Computed values

gaseous MnMe(CO)3, name: tricarbonyl(methyl)manganese by binary-encounter-Bethe (BEB) theory on G0W0 levels//ωB97X-D3(BJ) (remark: not checked against measurements; a ground state's spin is unsure) → total electron-impact ionization cross section at 10 eV 0.340 Å², total electron-impact ionization cross section at 12 eV 0.957 Å², total electron-impact ionization cross section at 15 eV 1.98 Å², total electron-impact ionization cross section at 20 eV 4.95 Å², total electron-impact ionization cross section at 30 eV 10.0 Å², total electron-impact ionization cross section at 50 eV 14.6 Å²
Ni atom dissolved interstitially in amorphous As2Se3, q = +1, EF = Eg/2 above the VBM, average of the lowest-energy sites of all cells by DFT (r2SCAN) (remark: not checked against measurements; a learned potential made the glass; the guest binds to a flaw of the glass in some cells) → solution energy (against bulk Ni) 0.12 eV, solution energy (against a free Ni atom) -4.47 eV
amorphous InZnO_x (In/Zn = 1/3), O atom (bonded to 3 In and 1 Zn at 2.07 to 2.26 Å), quenched, defect-free, sample ID 6 by HSE06 on r²SCAN geometries (remark: such values missed their lab check; a learned potential made the glass) → quadrupole coupling C_Q of ¹⁷O -2.48 MHz
gamma-indium monoselenide (R3m), interstitial Fe by hybrid DFT (HSE06) (remark: a lower state may be missing; this method missed its lab check on levels) → zero phonon line (hole capture at charge +1) 0.68 eV, relaxation energy (hole capture at charge +1) 0.14 eV, emission peak if radiative (hole capture at charge +1) 0.54 eV, emission width at 300 K (hole capture at charge +1) 0.20 eV
amorphous Al2O3 with 7.2 OH per nm², O atom (bonded to C and Si, and to Al of the surface) of intact adsorbed Si(OEt)4, coverage 0.45 per nm² by HSE06 ΔSCF on r²SCAN+rVV10 geometries (remark: its lab check passed, but had no case like this; one small patch, and a learned potential made the glass; the surface is metastable, as it has a lower form) → core-level O 1s binding energy (from the vacuum level of the adsorbate-free surface, calibrated to one measured line) 538.60 eV, core-level O 1s binding-energy shift (relative to the substrate's own line) 2.61 eV
rutile TiO2 (P42/mnm), Mo on Ti's site, charge -1, spin 3/2, about D2h symmetry, nucleus: Mo with 6 O at 2.05 to 2.06 Å, part of the defect and with the most spin by r²SCAN on HSE06 geometries (remark: transition-metal guests' couplings missed their lab check; the orbital term is left out, and may be large) → isotropic ⁹⁵Mo hyperfine coupling a 72.4 MHz, axial ⁹⁵Mo hyperfine coupling b (A∥ = a + 2b) 0.74 MHz
elementary step Ir(cyclo[CCHCHCHCH])(CH2CHCHCH2)(ads) → Ir(CH2CHCHCH2)(ads) + cyclo[CCHCHCHCH](ads) on the Ir(100) surface by harmonic transition-state theory on optB88-vdW//rev-vdW-DF2 (remark: the same calculation in rev-vdW-DF2 missed its lab check on barriers; an adsorbate's ring lies on the surface, and has nearly left its metal) → log10 of the forward rate constant in s⁻¹ (200 °C) 5.4, log10 of the forward rate constant in s⁻¹ (300 °C) 6.7, log10 of the forward rate constant in s⁻¹ (400 °C) 7.6
Ga-site Al near the a-Al2O3/a-InGaZnO4 interface, interface 1, depth 4.0 Å into a-InGaZnO4, 4 oxygen neighbors by HISS (remark: one site in one model; shallow levels aren't counted) → stable charge across the gap of amorphous InGaZnO4 0.00 e
Si0.5Ge0.5(100)-2×1 with one H saturating the dangling bond of each dimer atom, etch step (*Ge)2(*SiH)Ge• + HCl(g) → (*Ge)2(*SiH)GeCl + H(g) (the dangling bond taking Cl from HCl), 1.22 nm² surface cell by r²SCAN+rVV10 (remark: one random arrangement of the alloy) → Ge-Cl distance at the transition state (a bond that the reaction forms) 2.27 Å, Cl-H distance at the transition state (a bond that the reaction breaks) 1.88 Å, lower bound on the transition state's imaginary frequency 483 cm-1
elementary step NH3* + O* → NH2* + OH* on Si/Ti-terminated Ti5Si3(0001) by r²SCAN+rVV10//rev-vdW-DF2 (remark: the same calculation in rev-vdW-DF2 missed its lab check; run without spin, with rev-vdW-DF2's change with spin added; the program warned about an electronic state; an adsorbed atom has sunk below the surface) → activation barrier from the separately adsorbed reactants 1.95 eV
precursor complex in the gas-phase ligand metathesis of Si(CH3)3(OCH3) with Al(CH3)3 giving Si(CH3)4 and Al(CH3O)(CH3)2, 2S+1 = 1 by r²SCAN-D4//ωB97X-D3(BJ) (remark: not checked against measurements) → enthalpy at 298 K relative to the separated reactants -81.1 kJ/mol
the reaction Mo((CH3)3CN)2(N(CH3)2)2* → Mo(CH3C(CH2)(CH3)N)((CH3)3CN)(N(CH3)2)2* + H* on Mo(321) precovered with 7.8 O per nm², 1.67 nm² cell by rev-vdW-DF2 (remark: the layer rearranges into a higher form than its reference, and a lower one may exist) → C-H distance in the transition state (breaking bond) 1.57 Å, magnitude of the transition state's imaginary frequency (rigid slab) 1137 cm-1, net Bader charge on the adsorbate in the transition state -1.46 e, zero-point correction to the forward barrier -0.17 eV
one NO molecule on free-standing graphene with a six-atom hole (one ring) whose 6 rim atoms each carry one H by rev-vdW-DF2 on r²SCAN+rVV10 geometries (remark: r2SCAN+rVV10 missed its lab check on the few such cases measured; a lower site may be missing; partly strain, at r2SCAN+rVV10's lattice constant) → barrier to pass through the sheet from its physisorption well 1.39 eV
O interstitial near the amorphous HfO2/amorphous InGaZnO4 interface, 1.1 Å into the amorphous InGaZnO4 from interface 1, bonded to 1 Hf + 1 O + 1 Zn at charge +2, bonded to 2 In + 1 Zn at charge -2, Fermi level at the VBM of amorphous InGaZnO4, against O2 molecules by DFT (r2SCAN) (remark: one site in one model; includes a wider rearrangement of the stack; not checked against measurements) → formation energy (charge +1) 0.33 eV
fluorinated (-111) face of monoclinic-phase HfO2 carrying 18.3 fluorine atoms per square nanometer, surface F atom (bonded to Hf; 0.5 Å below the adsorbate-free surface's top heavy atom) beside intact adsorbed AsH3, adsorbed at an areal density of 0.76/nm² by r²SCAN+rVV10 (remark: the surface is metastable, as it has a lower form; a bond of the surface opens) → bond length F-Hf 1.91 Å
tantalum metal (Ta) (Im-3m), vacancy-assisted Rh migration, substitutional on the Ta site, paired with V_Ta by optB86b-vdW on r²SCAN geometries (remark: the same calculation in r2SCAN missed its lab check on differences between solutes) → activation energy of diffusion with equilibrium vacancies 4.55 eV, activation energy of diffusion at a fixed vacancy concentration 1.37 eV
reaction Al(dmap)Cl* → Al(dmap)* + Cl* on Al/Cu-terminated θ-CuAl2(101), dmap: 1-dimethylamino-2-propoxide by harmonic transition-state theory on r²SCAN+rVV10//rev-vdW-DF2 (remark: the same calculation in rev-vdW-DF2 missed its lab check on barriers) → log10 of the forward rate constant in s⁻¹ (200 °C) 5.6, log10 of the forward rate constant in s⁻¹ (300 °C) 6.8, log10 of the forward rate constant in s⁻¹ (400 °C) 7.7, log10 of the backward rate constant in s⁻¹ (300 °C, per site at unit coverages) 8.2
As2GaIn, In recoil, CuAu-ordered zinc blende, PKA bonded to 4 As, 144-atom supercell, 0 K, recoil ≈3° off [100], 56° from the nearest bond direction, impact parameter 1.9 Å to the As atom 4.5 Å ahead, single trajectory at E_PKA = 18.8 eV by HSE06 on r²SCAN geometries (remark: not checked against measurements) → energy stored in the relaxed damage 5.50 eV
amorphous In-Ga-Zn oxide (In:Ga:Zn = 10:1:1), O atom (bonded to 3 In at 2.06 to 2.09 Å), defect-free, quenched sample 5 by DFT (r2SCAN) (remark: such values missed their lab check; a learned potential made the glass) → quadrupole coupling C_Q of ¹⁷O 4.83 MHz, field-gradient asymmetry η 0.72
c-silicon, complex of a substitutional Ga dopant and interstitial Li, charge 0, C3v symmetry, atom: the defect's Li, with 1 Ga and 9 Si as neighbours by HSE06 at r²SCAN's lattice → single-atom (Einstein) wavenumber (stiffest axis, with all other atoms held, 64-site cell, one k-point) 419 cm-1
amorphous In-Ga-Zn oxide (In:Ga:Zn = 3:1:1), O atom (bonded to 3 In and 1 Zn; 2.66 Å from the defect) at an O vacancy with one H 4.0 Å away (charge -1; as H on metal; the missing O was bonded to 2 In and 2 Zn; the metals nearest to the vacant site are Ga at 1.6 Å, In at 1.6 Å, Zn at 2.1 Å, Ga at 3.2 Å and Zn at 3.4 Å) by DFT (r2SCAN) (remark: not checked against measurements; a learned potential made the glass; it may ionize in a larger cell; metals trap two of the electrons, and in HSE06 such forms are almost never as stable as charge +1; without the cell's charged background, about 0.2 eV higher per unit of positive charge; with the core hole its sign may differ) → initial-state O 1s binding-energy shift (relative to its element's mean in the defect-free film) -0.30 eV, initial-state O 1s binding-energy shift (relative to the same atom without the defect) -0.04 eV
O-transfer channel of the gas-phase RuCl2(CO)2 + N2O reaction leading to RuOCl2(CO)2 + N2 by ωB97X-D3(BJ) → activation entropy at 298 K and 1 bar (from separated reactants, singlet path) -142.2 J/(mol K), zero-point contribution to the activation enthalpy (from separated reactants, singlet path) -4.9 kJ/mol
layered hexagonal (held flat) AlN with Mg on 25% of the cation sites and Zr on 25% of the cation sites, with the dopants filling adjacent basal planes in turn, stress-free, Al24Mg12Zr12N48 cell by r²SCAN+rVV10 → volume per cation site 23.25 Å³, c/a ratio 1.203
wet chemical oxidation of the Ge-S bond in GeS2 (cluster model GeH2(OH)-SGeH3) by aqueous H2O2, 3 additional explicit waters, etchant concentration 1 mol L⁻¹, via a stepwise oxidation mechanism, not the lowest route located by ωB97M-V/C-PCM//B3LYP-D4 (remark: this method missed its lab check; probably too high, as this functional overestimates saddles with a long O-O bond) → Gibbs energy barrier at 25 °C (largest rise from the reactants or any minimum reached first) 150.0 kJ/mol